Calculated properties

Crystal & Space group & System & Method & Remark & Result & lab value \\
\hline
α-MnSe & #225 & - & rSCAN & not the ground state & formation energy from the elements -0.86 eV atom⁻¹ & formation enthalpy -174.2 kJ/mol (α, 298.15 K, weighted average of high-temperature measurements, vapour pressure and emf) \\
rhombohedral Hf-Nb-Sn compound Hf₃Nb₃Sn₂ & #148 & 2/2 SL & r2SCAN+D3(BJ)-ATM & - & volume per atom 19.9 Å^3/atom & - \\
monoclinic Hf-Zr-Fe compound HfZrFe₇ & #8 & 1/1 SL & PET-OMat-S (machine-learned potential) & - & θ_D from the mean sound velocity 328.4 K & - \\
orthorhombic Hf-Sc-Nb compound HfScNb₂ & #35 & - & DFT (r2SCAN) & - & density ρ 8.297 g/cm³; mean nearest-neighbour (NN) spacing 2.811 Å; lattice parameter along the a axis 3.402 Å; lattice parameter b 5.010 Å; cell length c 9.611 Å; mean bond length at the Sc site for 14-fold coordination 3.270 Å & - \\